Computed values

Calculations on C on N's site next to Ga on Al's site in wurtzite AlN (P63mc) (charge -1, atom: Al with 1 C at 1.89 Å and 3 N at 1.91 to 1.92 Å, 1.9 Å from the defect) with r²SCAN ΔSCF (remark: such values missed their lab check, which had only other elements) yield an E_B(Al 2p) − E_B(Al 2p, perfect crystal) of -1.27 eV, an initial-state component of the aluminum 2p XPS chemical shift, referenced to the defect-free host of -1.13 eV and a final-state term of the Al 2p CLS (referenced to the defect-free bulk) of -0.14 eV.